{"compound": "cubic SnGe7", "space_group": "P-43m, no. 215", "method": "r2SCAN meta-GGA", "calculated density [g/cm^3]": 5.35, "formation energy ΔEcp relative to the most competing phases [meV/atom]": 35, "E_coh per atom [eV/atom]": 3.77}
{"compound": "monoclinic K2Mn2C12O12·2H2O", "space_group": "P2_1/c, no. 14", "method": "r2SCAN meta-GGA", "V/N [Å^3/atom]": 11.2}
{"compound": "trigonal CaAlGe2", "space_group": "P-3m1, no. 164", "method": "r2SCAN meta-GGA", "calculated density [g/cm^3]": 4.00, "formation energy ΔEcp relative to the most competing phases [meV/atom]": 14, "E_coh per atom [eV/atom]": 3.86, "DOS at EF [per eV per atom]": 0.07}
{"compound": "tetragonal Hf3Sb", "space_group": "I-4, no. 82", "method": "r²SCAN+rVV10", "net spin moment [Bohr magnetons per atom]": 0.00}
{"compound": "orthorhombic ScNiAl2", "space_group": "Cmcm, no. 63", "method": "r2SCAN meta-GGA", "calculated density [g/cm^3]": 4.15, "formation energy ΔEcp relative to the most competing phases [meV/atom]": -51, "E_coh per atom [eV/atom]": 4.65, "DOS at EF [per eV per atom]": 0.40}
{"compound": "tetragonal Y5BTe4", "space_group": "I4/m, no. 87", "method": "r²SCAN+rVV10", "theoretical VBM–CBM gap [eV]": 0.00}
{"compound": "monoclinic KBiP2S6(10-1) slab", "space_group": "P2_1, no. 4", "method": "r2SCAN meta-GGA", "ionization potential (IP) [eV]": 6.08}
{"compound": "monoclinic Ag2BeSiS4", "space_group": "Pc, no. 7", "method": "r2SCAN meta-GGA", "calculated density [g/cm^3]": 4.11, "formation energy ΔEcp relative to the most competing phases [meV/atom]": 6, "E_coh per atom [eV/atom]": 3.91}
{"compound": "trigonal Ti3Tc2Zn", "space_group": "P-3m1, no. 164", "method": "r²SCAN+rVV10", "K0 [GPa]": 185}
{"compound": "tetragonal NbSiSb", "space_group": "P4/nmm, no. 129", "method": "GGA-PBEsol", "calculated density [g/cm^3]": 7.51, "formation energy ΔEcp relative to the most competing phases [meV/atom]": -26, "DOS at EF [per eV per atom]": 0.17}
{"compound": "orthorhombic HfZnAl", "space_group": "Imma, no. 74", "method": "r²SCAN, from the Fermi surface", "mean plasma frequency [eV]": 3.20}
{"compound": "orthorhombic Ru3AuAl4", "space_group": "Pmmm, no. 47", "method": "r2SCAN meta-GGA", "theoretical VBM–CBM gap [eV]": 0.00}
{"compound": "FeGe", "space_group": "C2/m", "system": "(311) surface", "method": "r2SCAN meta-GGA", "WF [eV]": 4.41}
{"compound": "hexagonal NbMnSi(11-21) slab", "space_group": "P-62m, no. 189", "method": "r2SCAN meta-GGA", "remark": "on the MnSi side of (11−21), with the saddle 0.59 eV below the gas", "DFT-r2SCAN reaction barrier for H2 dissociation starting from the free molecule and clean surface [eV]": 0}
{"compound": "hexagonal Be(10-10) slab", "space_group": "P6_3/mmc, no. 194", "method": "r2SCAN meta-GGA", "non-dissociative H2O adsorption energy with the r2SCAN functional [eV]": -0.53}
{"compound": "hexagonal Mo2GaB", "space_group": "P6_3/mmc, no. 194", "method": "r2SCAN meta-GGA", "V/N [Å^3/atom]": 13.5}